Calculated properties

crystal, symmetry, functional, remark, formation energy [eV/atom], lab value
trigonal RuPdNiSi₆, No. 156, r2SCAN, doubtful: it includes the strain energy of another functional's geometry, -0.27, -
hexagonal W₂SSe₃, No. 187, PBE, doubtful: it includes the strain energy of another functional's geometry, -0.60, -
hexagonal TiReTe₄, No. 187, rev-vdW-DF2, -, -0.21, -
hexagonal TaMoS₂Se₂, No. 187, PBE+D3(BJ), -, -0.93, -
tetragonal K₂Mg₂SbBi, No. 99, PBE, -, -0.54, -
NiAs-type NiTe, P63/mmc, LDA, doubtful: it includes the strain energy of another functional's geometry, -0.22, "formation enthalpy = -35.6 kJ/mol (hexagonal, 298 K)"
trigonal Mo₂SSe₃, No. 156, rev-vdW-DF2, doubtful: it includes the strain energy of another functional's geometry, -0.72, -
rhombohedral Ag₅NBr₂, No. 166, PBE, doubtful: it includes the strain energy of another functional's geometry, 0.26, -
hexagonal Sr₂Pt₅Cd₅, No. 187, SCAN, doubtful: it includes the strain energy of another functional's geometry, -0.53, -
cubic Fe₃CuZn₄, No. 229, PET-OMat-S (machine-learned potential), not the ground state, 0.08, -
cubic Hg₃GaN, No. 221, SevenNet-0 (machine-learned potential), -, 0.81, -
trigonal Al₂CS, No. 156, PBE, -, -0.47, -